PBEsol with ACBN0's U's run on BaHo₂NiO₅ [No. 71] (remark: 4f levels left out) finished: ⟨U_p⟩ (ACBN0, most electronegative anion) = 6.3 eV
PBEsol with ACBN0's U's run on zinc-blende cadmium selenide finished: ⟨U_p⟩ (ACBN0, most electronegative anion) = 4.5 eV